First-principles data

hybrid DFT (HSE06) gives InGa2O3N in C2/m a calculated E_gap of 2.78 eV. DFT (r2SCAN) predicts that MoAs in P-6m2 has a mass per unit volume of 8.79 g/cm³, an E_coh of 4.52 eV atom⁻¹ and a density of states at the Fermi level of 0.416 per eV per atom. DFT (r2SCAN) gives PbSr4O6 in R-3c a calculated E_gap of 2.60 eV. DFT (r2SCAN) predicts that W2IrGaY2O12 in Pc has a ΔHf of -2.55 eV atom⁻¹. DFT (r2SCAN) gives the (10-10) surface of NaSr3SbO6 in R-3c a surface energy γ of 1.28 J m-2. DFT (r2SCAN) predicts that Na8GdGa5Ge6O24(BH4)2 in P-4 has a ΔHf of -1.71 eV atom⁻¹. DFT (r2SCAN) predicts that KTi9NbGa26O5 in I4mm has a ΔHf of -0.83 eV atom⁻¹. DFT (r2SCAN) gives Co2TaGe in I4/mmm a mean atomic volume of 12.9 Å³ per atom.